ZnLiCsF6 (#149)
functional: r2SCAN meta-GGA
density: 3.580 g/cm³
mean distance to the nearest neighbour: 2.012 Å
lattice constant a: 5.173 Å
mean distance from the Zn site to its 6 nearest neighbours: 1.888 Å

RhSrP (#194)
functional: r2SCAN meta-GGA
density: 5.713 g/cm³
mean distance to the nearest neighbour: 2.634 Å
lattice constant a: 4.010 Å
lattice constant c: 9.247 Å
mean distance from the Rh site to its 3 nearest neighbours: 2.315 Å

RuCrZrMo (#99)
functional: r2SCAN meta-GGA
density: 9.130 g/cm³
mean distance to the nearest neighbour: 2.671 Å
lattice constant a: 3.116 Å
lattice constant c: 6.374 Å
mean distance from the Mo site to its 8 nearest neighbours: 2.657 Å

zinc-blende MgTe, +1.6% uniaxial strain along [001]
functional: r2SCAN meta-GGA
density: 3.730 g/cm³
mean distance to the nearest neighbour: 2.801 Å
shortest distance from Te to its first shell of neighbours: 2.801 Å
longest distance from Te to its first shell of neighbours: 2.801 Å
mean transverse strain: -0.653 %
observed: unstrained MgTe (wurtzite, P63mc): density 3.85 g/cm³

PtAu (#59)
functional: r2SCAN meta-GGA
density: 19.87 g/cm³
mean distance to the nearest neighbour: 2.807 Å
lattice constant a: 2.832 Å
lattice constant b: 3.944 Å
lattice constant c: 5.865 Å
mean distance from the Pt site to its 11 nearest neighbours: 2.823 Å

Ba2NiHg (R3m)
functional: r2SCAN meta-GGA
density: 5.672 g/cm³
mean distance to the nearest neighbour: 3.032 Å
lattice constant a: 4.617 Å
mean distance from the Hg site to its 3 nearest neighbours: 2.666 Å

RbRhS2 (R-3m)
functional: r2SCAN meta-GGA
density: 4.970 g/cm³
mean distance to the nearest neighbour: 2.622 Å
lattice constant a: 3.707 Å
lattice constant c: 21.26 Å
mean distance from the S site to its 3 nearest neighbours: 2.422 Å

HgPdTi4 (#123)
functional: r2SCAN meta-GGA
density: 8.104 g/cm³
mean distance to the nearest neighbour: 2.788 Å
lattice constant a: 3.102 Å
lattice constant c: 10.62 Å
mean distance from the Ti site to its first shell of neighbours: 2.976 Å

HfNbCGa (P63mc)
functional: r2SCAN meta-GGA
density: 9.639 g/cm³
mean distance to the nearest neighbour: 2.374 Å
lattice constant a: 3.188 Å
lattice constant c: 13.82 Å
mean distance from the Ga site to its 12 nearest neighbours: 3.030 Å

Cu2Ni4FeMnN2 (#139)
functional: r2SCAN meta-GGA
remark: not the ground state
density: 7.821 g/cm³
mean distance to the nearest neighbour: 2.028 Å
lattice constant a: 5.270 Å
lattice constant c: 7.655 Å
mean distance from Mn to its 2 nearest neighbours: 1.934 Å
mean distance from Fe to its 2 nearest neighbours: 1.894 Å

CuNi2Mg3 (#65)
functional: r2SCAN meta-GGA
density: 4.956 g/cm³
mean distance to the nearest neighbour: 2.623 Å
lattice constant a: 4.345 Å
lattice constant b: 13.04 Å
lattice constant c: 3.001 Å
mean distance from the Ni site to its 14 nearest neighbours: 2.813 Å

InZnTi2 (#123)
functional: r2SCAN meta-GGA
density: 6.713 g/cm³
mean distance to the nearest neighbour: 2.867 Å
lattice constant a: 4.054 Å
lattice constant c: 4.153 Å
mean distance from the In site to its 12 nearest neighbours: 2.890 Å

W3Ti5 (#123)
functional: r2SCAN meta-GGA
density: 10.00 g/cm³
mean distance to the nearest neighbour: 2.700 Å
lattice constant a: 3.225 Å
lattice constant c: 12.62 Å
mean distance from the Ti site to its first shell of neighbours: 2.952 Å

RhRbSe2 (#160)
functional: r2SCAN meta-GGA
density: 5.938 g/cm³
mean distance to the nearest neighbour: 2.739 Å
lattice constant a: 3.866 Å
lattice constant c: 22.45 Å
mean distance from the Se site to its 3 nearest neighbours: 2.539 Å

Ga2Zr (#63)
functional: GGA-PBEsol
density: 7.143 g/cm³
mean distance to the nearest neighbour: 2.731 Å
lattice constant a: 4.005 Å
lattice constant b: 14.16 Å
lattice constant c: 3.782 Å
mean distance from the Zr site to its 12 nearest neighbours: 2.950 Å

SnZnNa2Se2S2 (#5)
functional: r2SCAN meta-GGA
density: 3.535 g/cm³
mean distance to the nearest neighbour: 2.492 Å
lattice constant a: 14.51 Å
lattice constant b: 5.653 Å
lattice constant c: 5.568 Å
β of the conventional cell: 111.6 °

Ni2VSi2 (#139)
functional: r2SCAN meta-GGA
density: 6.085 g/cm³
mean distance to the nearest neighbour: 2.332 Å
lattice constant a: 3.466 Å
lattice constant c: 10.20 Å
mean distance from the V site to its 16 nearest neighbours: 2.891 Å

NiCo2W (#123)
functional: r2SCAN meta-GGA
density: 13.15 g/cm³
mean distance to the nearest neighbour: 2.507 Å
lattice constant a: 3.622 Å
lattice constant c: 3.469 Å
mean distance from the W site to its 12 nearest neighbours: 2.525 Å

Al2In3P2As3 (#160)
functional: r2SCAN meta-GGA
density: 4.537 g/cm³
mean distance to the nearest neighbour: 2.488 Å
lattice constant a: 4.136 Å
lattice constant c: 50.78 Å
mean distance from the Al site to its 4 nearest neighbours: 2.470 Å

Mo3TeS2Se3 (Cm)
functional: r2SCAN+rVV10
density: 6.375 g/cm³
mean distance to the nearest neighbour: 2.476 Å
lattice constant a: 13.30 Å
lattice constant b: 3.303 Å
lattice constant c: 10.36 Å
β of the conventional cell: 124.9 °

HfScO (#129)
functional: r2SCAN meta-GGA
density: 8.906 g/cm³
mean distance to the nearest neighbour: 2.292 Å
lattice constant a: 3.135 Å

Tl2AsF5 (#107)
functional: HSE06 hybrid DFT
density: 5.723 g/cm³
mean distance to the nearest neighbour: 2.137 Å
lattice constant a: 6.460 Å
lattice constant c: 8.047 Å
mean distance from the Tl site to its 10 nearest neighbours: 3.104 Å

Fe2Ni3Co (#10)
functional: GGA-PBEsol
density: 8.997 g/cm³
mean distance to the nearest neighbour: 2.438 Å
lattice constant a: 4.312 Å
lattice constant b: 2.450 Å
lattice constant c: 6.057 Å
β of the conventional cell: 91.17 °

ScGd3O (#221), +2.4% biaxial strain in the (001) plane
functional: GGA-PBEsol
remark: not the ground state
density: 7.660 g/cm³
mean distance to the nearest neighbour: 2.618 Å
shortest distance from Gd to its first shell of neighbours: 2.363 Å
longest distance from Gd to its first shell of neighbours: 2.471 Å
strain normal to the (001) plane: -2.071 %

cubic CdO2
functional: HSE06 hybrid DFT
density: 6.377 g/cm³
mean distance to the nearest neighbour: 1.744 Å
lattice constant a: 5.318 Å
mean distance from Cd to its 6 nearest neighbours: 2.316 Å
observed: a = 5.313 Å (cubic)

SnGa3 (#221)
functional: GGA-PBEsol
density: 6.746 g/cm³
mean distance to the nearest neighbour: 3.056 Å
lattice constant a: 4.322 Å
mean distance from the Ga site to its 12 nearest neighbours: 3.056 Å

Zn3Be2SSe4 (#160)
functional: r2SCAN meta-GGA
density: 4.693 g/cm³
mean distance to the nearest neighbour: 2.300 Å
lattice constant a: 3.826 Å
lattice constant c: 47.07 Å
mean distance from the Be site to its 4 nearest neighbours: 2.293 Å

MgCs2C2O6 (#166)
functional: HSE06 hybrid DFT
density: 3.670 g/cm³
mean distance to the nearest neighbour: 1.665 Å
lattice constant a: 5.226 Å
lattice constant c: 23.54 Å
mean distance from the Cs site to its 16 nearest neighbours: 3.448 Å

Sn2SeTe (Pmmn)
functional: r2SCAN meta-GGA
density: 6.197 g/cm³
mean distance to the nearest neighbour: 3.035 Å
lattice constant a: 4.376 Å
lattice constant b: 6.217 Å
lattice constant c: 8.745 Å
mean distance from the Sn site to its 6 nearest neighbours: 3.100 Å

NiRhLu2 (#123)
functional: GGA-PBEsol
density: 12.01 g/cm³
mean distance to the nearest neighbour: 2.836 Å
lattice constant a: 3.257 Å
lattice constant c: 6.666 Å
mean distance from the Lu site to its 8 nearest neighbours: 2.843 Å

AuKRbAs (#11)
functional: r2SCAN meta-GGA
density: 5.273 g/cm³
mean distance to the nearest neighbour: 2.975 Å
lattice constant a: 6.233 Å
lattice constant b: 6.363 Å
lattice constant c: 6.568 Å
β of the conventional cell: 106.6 °

Hg7S3SeTe3 (#160)
functional: r2SCAN meta-GGA
density: 7.648 g/cm³
mean distance to the nearest neighbour: 2.659 Å
lattice constant a: 4.412 Å
lattice constant c: 75.83 Å
mean distance from the Hg site to its 4 nearest neighbours: 2.709 Å